DFT results

Task: estimate the r²SCAN+rVV10 result for Si-doped monoclinic ZrO2 (P21/c) with 6.25% of cation sites substituted (clamped to the polar phase's (111) plane at 0% biaxial strain, in its own lowest orientation, one quasi-random Zr30Si2O64 cell) (remark: the monoclinic phase is strongly distorted).
Answer: volume per cation site 35.58 Å³ and mean in-plane stress (positive if tensile) 3.5 GPa

Q: What does r²SCAN+rVV10 give for wurtzite Al0.67Sc0.33N with 16.7% Ga on the cation sublattice ((0001) film at 0% biaxial strain, one quasi-random Al24Sc16Ga8N48 cell)?
A: The volume per cation site is 23.37 Å³, the c/a ratio is 1.544, the mean internal parameter u is 0.3924 and the mean in-plane stress (positive if tensile) is 0.0 GPa.

Q: What does r²SCAN+rVV10 give for orthorhombic antipolar Hf0.5Zr0.5O2 (space group No. 61, Pbca) containing cobalt on 6.25% of its cation sites and charge-balancing oxygen vacancies on 3.12% of its O sites (stress-free, one quasi-random Hf15Zr15Co2O62 cell)?
A: The volume per cation site is 33.22 Å³ and the net spin moment of the cell (from a start with parallel spins) is 6 μB.

Task: estimate the r²SCAN+rVV10 result for Pbcn-phase HfO2 with Lu and Ta substituting 12.5% and 12.5% of the cations, respectively (stress-free, one quasi-random Hf24Lu4Ta4O64 cell).
Answer: volume per cation site 36.57 Å³

Task: estimate the r²SCAN+rVV10 result for Pca2₁ HfO2 with 6.25% Sn on the cation sites (stress-free, one quasi-random Hf30Sn2O64 cell, lowest unconstrained path found for polarization reversal in 32 formula units).
Answer: volume per cation site (at the transition state) 32.85 Å³ and calculated band gap (at the transition state) 4.52 eV

Q: What does r²SCAN+rVV10 give for vacancy-compensated Bi-doped Pca2₁ Hf0.5Zr0.5O2, Bi on 18.8% of cation sites and vacancies on 4.69% of O sites (stress-free, one quasi-random Hf13Zr13Bi6O61 cell)?
A: The volume per cation site is 35.02 Å³ and the mean polar displacement of the anions from their fluorite sites is 0.199 Å.

Q: What does r²SCAN+rVV10 give for B-substituted Al0.67Sc0.33N in the layered hexagonal phase, kept flat, with B at 16.7% cation-site occupancy (stress-free, one quasi-random Al24Sc16B8N48 cell)?
A: The volume per cation site is 21.67 Å³ and the c/a ratio is 1.403.

Task: estimate the r²SCAN+rVV10 result for Ca/Hf co-substituted wurtzite GaN with cation-site fractions of 4.17% Ca and 4.17% Hf (stress-free, one quasi-random Ga44Ca2Hf2N48 cell, lowest unconstrained path found for polarization reversal in 48 formula units).
Answer: volume per cation site (at the transition state) 23.88 Å³, c/a ratio (at the transition state) 1.632 and calculated band gap (at the transition state) 1.96 eV